formula & case & functional & remark & Ir Bader charge (ground state) [e] & QTAIM charge of Ir in the presence of the core hole, including the hole's charge [e] \\
\hline
bare Ir(111) surface & surface Ir atom (bonded to 9 Ir, and to C of the adsorbate; 0.1 Å above the adsorbate-free surface's top heavy atom) beside intact adsorbed HCHO, adsorbed at a surface density of 0.98 × 10¹⁴ per cm² & r2SCAN on r2SCAN+rVV10 geometries & at best metastable, as a reacted form is lower & 0.05 & -0.13 \\